InSb, B at the Sb position / DFT-HSE06 / distance from the B atom to its nearest neighbour, In (charge -2) 2.30 Å / displacement of the B atom from the lattice site (charge -2) 0.03 Å